First-principles data

Formula  Symmetry  System  Theory  Remark  Result
a-In-Ga-O (cation ratio In:Ga = 3:1)  -  Ga atom (bonded to 4 O at 1.82 to 1.90 Å), defect-free, quenched sample 5  LAK on r²SCAN geometries  such values missed their lab check; a learned potential made the glass  quadrupole coupling C_Q of ⁷¹Ga -10.1 MHz
diamond-cubic Ge  Fd-3m  Ga on Ge's site next to a vacancy of Ge, at the measured lattice, charge 0, spin 1/2, about Cs symmetry, nucleus: Ga with 3 Ge at 2.42 to 2.43 Å, part of the defect, 3.98 Å from the atom with the most spin  HSE06  sensitive to the k-mesh; the isotropic part lacks core polarization  principal ⁶⁹Ga hyperfine value (smallest in size) 4.32 MHz; principal ⁶⁹Ga hyperfine value (middle in size) 5.89 MHz; principal ⁶⁹Ga hyperfine value (largest in size) 7.70 MHz
Ga$_2$O$_3$ (amorphous)  -  O atom (bonded to 3 Ga; 3.84 Å from the defect) at an O vacancy (charge 0; the missing O was bonded to 3 Ga; nearest metals Ga at 1.5 Å, Ga at 1.6 Å, Ga at 2.1 Å, Ga at 3.2 Å and Ga at 3.4 Å)  r2SCAN  such values missed their lab check; a learned potential made the glass  quadrupole coupling C_Q of ¹⁷O 6.78 MHz; field-gradient asymmetry η 0.34
zircon-type ZrSiO$_4$  -  Va$_{\mathrm{O}}$-Al$_{\mathrm{Si}}$ pair, in its lowest form at each charge  HSE06  not checked against measurements  change in formation energy at a hydrostatic volume change of -1.5% (charge +1, Fermi level at the valence band top) 66 meV; change in formation energy at a hydrostatic volume change of +1.5% (charge +1, Fermi level at the valence band top) -77 meV; change in formation energy at -2% biaxial strain in the (001) plane (charge +1, Fermi level at the valence band top) 60 meV; change in formation energy at +2% biaxial strain in the (001) plane (charge +1, Fermi level at the valence band top) -88 meV; change in formation energy at -1% strain under uniaxial stress along [100] in the most favourable orientation (charge +1, Fermi level at the valence band top) -55 meV; change in formation energy at +1% strain under uniaxial stress along [100] in the most favourable orientation (charge +1, Fermi level at the valence band top) -99 meV
amorphous Ga-Zn oxide (Ga:Zn = 2:1)  -  Ga atom (with a share of the trapped electrons; neighbours O at 1.86, 1.88 and 2.03 Å; nearest metal Ga at 2.39 Å; 1.89 Å from the defect) at an O vacancy (charge 0; the missing O was bonded to 3 Ga; nearest metals Ga at 1.4 Å, Ga at 1.9 Å, Ga at 2.7 Å, Zn at 3.2 Å and Ga at 3.5 Å)  r²SCAN ΔSCF  not checked against measurements; a learned potential made the glass  core-level Ga 2p binding-energy shift (relative to its element's mean in the defect-free film) -0.64 eV
a-In-Zn-O (cation ratio In:Zn = 2:1)  -  O atom (bonded to 3 In and 1 Zn; 2.47 Å from the defect) at an O vacancy with one H 3.3 Å away (charge -1; as H on metal; the missing O was bonded to 3 In and 1 Zn; the metals nearest to the vacant site are In at 1.8 Å, In at 1.9 Å, In at 2.0 Å, In at 3.4 Å and In at 3.5 Å)  LAK on r²SCAN geometries  such values missed their lab check; a learned potential made the glass; metals trap two of the electrons, and in HSE06 such forms are almost never as stable as charge +1  quadrupole coupling C_Q of ¹⁷O 3.33 MHz
ZrO$_2$(001) (monoclinic, hydroxylated, bridging OH at 7.5 nm⁻²)  -  O atom (in C5H7O2; bonded to C; accepting 2 H bonds from O) of reacted acetylacetone (enol) (split into C5H7O2 (on Zr) and H (on O)), coverage 0.93 per nm²  r²SCAN ΔSCF on r²SCAN+rVV10 geometries  not checked against measurements; other products may be lower  core-level O 1s binding-energy shift (relative to O bonded to C in gaseous Hacac) -1.16 eV; initial-state part of the O 1s shift (relative to O bonded to C in gaseous Hacac) 0.12 eV; final-state (screening) part of the O 1s shift (relative to O bonded to C in gaseous Hacac) -1.28 eV
C (carbon)  Fd$\bar{3}$m  Ir$_{\mathrm{C}}$ center, charge +1, atom: C with 3 C at 1.51 Å and 1 Ir at 1.83 Å, 1.8 Å from the defect  HSE06 ΔSCF on r²SCAN geometries  such values missed their lab check; one k-point can split like atoms by about 0.3 eV  core-level C 1s binding-energy shift (relative to the perfect crystal) 0.45 eV
tetragonal strontium titanate  -  H$_{\mathrm{i}}$-Mg$_{\mathrm{Ti}}$ pair, charge 0, spin 1/2, about C1 symmetry, nucleus: Mg with 6 O at 1.96 to 2.09 Å and 1 H at 2.00 Å, part of the defect, 2.05 Å from the atom with the most spin  PBEsol on HSE06 geometries  this charge is never the stable one; some of the distortion may be the host's own; the isotropic part lacks core polarization  isotropic ²⁵Mg hyperfine coupling a 1.54 MHz; axial ²⁵Mg hyperfine coupling b (A∥ = a + 2b) -0.16 MHz
adsorbate-free Au(111) surface  -  ordered monolayer of the amine C18H39N (R-NH2 → RNH2*, R = octadecyl), 5.49 molecules per nm², 2 per cell  r²SCAN+rVV10 on rev-vdW-DF2 geometries  not checked against measurements; without the herringbone reconstruction  work function of the uncoated surface 5.28 eV
zinc-blende ZnS  F$\bar{4}$3m  Na$_{\mathrm{Zn}}$-Cl$_{\mathrm{S}}$ pair, in its lowest form at each charge  DD-r²SCAN  not checked against measurements  relaxation volume (charge 0) 15.1 Å³; slope of the formation energy with tensile biaxial strain in the (001) plane (charge 0) -60 meV/%; slope of the formation energy with tensile strain under uniaxial stress along [110] (charge 0, minimum over orientations) -31 meV/%; slope of the formation energy with tensile strain under uniaxial stress along [110] (charge 0, maximum over orientations) -31 meV/%
gaseous MoCl4(OiPr)  -  name: tetrachloro(isopropoxo)molybdenum  G0W0@ωB97X-D3(BJ)//ωB97X-D3(BJ)  not checked against measurements  binding energy of occupied level 25 (counted from the highest, with levels of like energy grouped) 23.6 eV; binding energy of occupied level 26 (counted from the highest, with levels of like energy grouped) 24.2 eV; binding energy of occupied level 27 (counted from the highest, with levels of like energy grouped) 24.9 eV; binding energy of occupied level 28 (counted from the highest, with levels of like energy grouped) 25.7 eV; binding energy of occupied level 29 (counted from the highest, with levels of like energy grouped) 32.0 eV
an S vacancy with added H near the interface of amorphous HfO2 on monolayer MoS2  -  1.5 Å into the monolayer MoS2 from interface 1  TASK  one site in one model; the passivant doesn't stay bonded at the defect; its depth differs with its charge; a broken-symmetry spin state; the same calculation in HSE06 missed its lab check  transition level above valence band of monolayer MoS2 (+1/0) 1.29 eV
individual P atom on a defect-free, free-standing trigonal prismatic (1H) WS$_2$ monolayer  -  at the transition state for passing through  RPBE-D3(0) on r²SCAN+rVV10 geometries  the spin state depends on the k-mesh  net spin moment 1 μB
homogeneous gas-phase silylation step MoBr$_4$ + Si$_2$Cl$_6$ → Mo(SiCl$_3$)Br$_3$ + SiBrCl$_3$  -  -  ωB97M-V//ωB97X-D3(BJ)  not checked against measurements  activation enthalpy at 298 K (from separated reactants, triplet path) 171.8 kJ/mol
Rh(acac)3* → Rh(acac)2* + acac* on B-precovered Rh(211) (11.2 B/nm²)  -  1.78 nm² cell, acac: acetylacetonate  harmonic transition-state theory on rev-vdW-DF2  this method missed its lab check on clean surfaces' barriers; DFT didn't follow the whole path; may be too fast, as any rise to the separated fragments isn't counted  log10 of the reaction probability per collision from the gas (300 °C) 0.0
an interstitial N2 molecule in amorphous In-Ga-Zn oxide (In:Ga:Zn = 1:1:4)  -  -  HSE06  a learned potential made the glass; not checked against measurements; a lower hop is often missed; one hop doesn't show how mobile it is  standard deviation over sites beside voids of the lowest single-hop barrier (charge 0, N2 moves to another place) 0.63 eV
SiO$_2$ on 4H-SiC(0001) and (000-1)  -  Si atom (bonded to 4 C at 1.84 to 1.88 Å; bonded to the added C; 5.8 Å into the 4H-SiC from the interface at the Si face (0001) of 4H-SiC) at interstitial C (charge +1; spin moment 1 μB; 6.8 Å into the 4H-SiC from the interface at the Si face (0001) of 4H-SiC) in a stack  r²SCAN ΔSCF on HSE06 geometries  atoms' shifts narrowly missed their lab check; one small model of the interface; the mean of any spin-split line; the frozen core made Si's shifts 12% too large in test molecules  core-level Si 2p binding-energy shift (relative to the same atom without the defect) 0.48 eV
atomic Cl adsorbed on Si-terminated CoSi2(111) precovered with 4.0 (Cp) per nm²  -  1.49 nm² cell  RPBE//rev-vdW-DF2  the same calculation in rev-vdW-DF2 missed its lab check on clean surfaces; the surface itself rearranges; the layer rearranges into a lower form than its reference  adsorption energy (negative if bound) -2.59 eV
Si(111)(2×2) + 5.2 F/nm², adsorbed on the bare adatom–rest-atom surface  -  1.53 nm² cell  r²SCAN+rVV10  a rebuilt layer, which a real surface needn't reach; from a provisional projection  mean F-Si ICOHP (added F bonded to 1 Si) -8.11 eV; mean F-Si bond order ICOBI (added F bonded to 1 Si) 0.66
the aqueous oxidation of the Si-Ge bond of SiH(GeH3)(OH)-GeH3 (a cluster model of SiGe) by ClO⁻  -  3 further explicit waters, etchant at 1 mol/L, an alternative to the lowest path found, multistep oxidation  LC-ωPBE-D3(BJ)/SMD//B3LYP-D4  this method missed its lab check; only the oxidant's O transfer was searched, and its Cl transfer may be much faster; ωB97M-V's barriers for Ge and SiGe are far above those from measured etch rates  Gibbs energy barrier at 25 °C (largest rise from the reactants or any minimum reached first) 66.2 kJ/mol
C40 VSi2(0001) / 4 atomic planes of hcp Ru(0001) / C40 VSi2(0001) junction  -  listed from the bottom up, matched at 1:3:1 surface cells, strained by up to 2.2%, close-packed rows parallel  PBEsol  the same calculation in r2SCAN missed its lab check; an idealized interface  work of adhesion (between the lower VSi2 and the Ru) 5.20 J/m²
beta-Si3N4  P63/m  Pd on Si's site, charge -1, spin 3/2, about Cs symmetry, nucleus: N with 2 Si at 1.68 Å and 1 Pd at 1.95 Å, 1.95 Å from the atom with the most spin  DD-PBE0 on HSE06 geometries  the ground state is unsure  isotropic ¹⁴N hyperfine coupling a 13.2 MHz; axial ¹⁴N hyperfine coupling b (A∥ = a + 2b) -3.12 MHz; quadrupole coupling eQVzz/h of ¹⁴N -1.46 MHz; net spin on the atom (in its Voronoi cell) 0.367 electrons
diffusive transport of copper in the bulk of aluminum  -  -  RPBE  the same calculation in r2SCAN missed its lab check  migration barrier of the pair of substitutional Cu and a vacancy on Al sites 0.51 eV